LDA predicts that B2 TiCu (Pm-3m) has a magnetic moment per atom of 0.28 μB/atom. WC gives CuZn2O3 (C2) a magnetic moment per atom of 0.00 μB/atom. PBE gives MgCr₄O₈ (#216) (ferromagnetic order) a magnetic moment per atom of 0.77 μB/atom. PBEsol gives CaCu5-type lanthanum pentanickel (+1.5% biaxial strain parallel to (112̄0)) a magnetic moment per atom of 0.22 μB/atom. WC predicts that WC-type vanadium carbide ((0001) biaxial strain, ε_∥ = +2%, ε_⊥ = 0) has a magnetic moment per atom of 0.34 μB/atom. LDA gives VNbS₄ (#65) (+3% biaxial strain parallel to (001)) a magnetic moment per atom of 0.05 μB/atom. r2SCAN gives Pb₂TiRuO₆ (#87) (+1.6% uniaxial deformation along [001]) a magnetic moment per atom of 0.20 μB/atom. HSEsol predicts that Gd₃CeO₄ (#38) (at p = 5 GPa) has a magnetic moment per atom of 3.24 μB/atom.